[rev-vdW-DF2] Ge4SSe2Te (#6), Sb at the Se position (site 2 of 2), 25% Sb doping: lattice constant a = 4.284 Å, lattice constant b = 3.946 Å, lattice constant c = 11.54 Å, mean distance from the doped site to its 3 nearest neighbours = 2.790 Å, change in volume per atom = 0.470 %
[PBE] Ga2PSb (R-3m): lattice constant a = 3.719 Å, lattice constant c = 20.75 Å, density = 5.858 g/cm³, mean distance to the nearest neighbour = 2.663 Å, shortest distance between two atoms = 2.556 Å
[LDA] B3As2Sb (#44), Te at the As position, 1 in every 10 substituted: lattice constant a = 3.495 Å, lattice constant b = 10.46 Å, lattice constant c = 4.926 Å, mean distance from the doped site to its 4 nearest neighbours = 2.238 Å, change in volume per atom = 1.984 %
[PBE] reidite (zirconium silicate), Nb at the Zr position, 1 in every 4 substituted: lattice constant a = 4.771 Å, lattice constant c = 10.49 Å, mean distance from the doped site to its 8 nearest neighbours = 2.195 Å, change in volume per atom = -1.239 %
[PBE] Au2Pb (#227), In at the Au position, 1 in every 16 substituted: lattice constant a = 8.143 Å, change in volume per atom = 1.226 %
[PBEsol] Sn3Ge4Si3 (#160): lattice constant a = 4.152 Å, lattice constant c = 50.84 Å
[PBE+D3(BJ)] hafnium diselenide (HfSe2) (#164), As at the Se position, -1% biaxial strain in the (0001) plane, 1/18 doping: lattice constant a = 3.678 Å, lattice constant c = 6.098 Å, mean distance from the doped site to its 3 nearest neighbours = 2.642 Å, change in volume per atom = -0.954 %
[PBEsol] Sr2TiGeO6 (#225), N at the O position, 1 in every 24 substituted: lattice constant a = 7.703 Å, mean distance from the doped site to its 2 nearest neighbours = 1.904 Å, change in volume per atom = 0.578 %
[PBEsol] Co3V2Si4 (#164): lattice constant a = 3.741 Å, lattice constant c = 9.600 Å
[LDA] AgCuAl2, (110) slab, approximately 8 Å thick: lattice constant a = 3.918 Å, lattice constant b = 7.530 Å, mean distance to the nearest neighbour = 2.588 Å, height between the outermost atoms = 6.195 Å
[PBEsol] InGaAl2Se6 (P1): lattice constant a = 6.678 Å, lattice constant b = 6.733 Å, lattice constant c = 6.813 Å
[r²SCAN] AlB2-type vanadium diboride, C at the B position, 1 in every 16 substituted: lattice constant a = 2.969 Å, lattice constant c = 3.039 Å, mean distance from the doped site to its 3 nearest neighbours = 1.671 Å, change in volume per atom = -0.448 %